DFT results

Q: What does TASK on r²SCAN geometries give for AlN (P63mc) with Tl on 2.78% of the Al sites (1.3×10²¹ cm⁻³) (periodic array of neutral dopants, at the undoped r2SCAN lattice, no spin-orbit coupling) (remark: not checked against measurements; the conduction band edge is ill-defined)?
A: The shift on doping of the lowest level into which the conduction band edge splits is -1.277 eV, the spectral weight of the lowest level into which the conduction band edge splits is 37 %, the shift on doping of the second-lowest level into which the conduction band edge splits is 0.375 eV and the spectral weight of the second-lowest level into which the conduction band edge splits is 61 %.